Crystal	Space group	System	Theory	Result
Ta2O5	Pmm2	+3% biaxial strain in the (100) plane	PBE	electron band mass 0.59 mₑ
Y4AlN5	R-3m	-	r2SCAN	theoretical E_g^dir 1.362 eV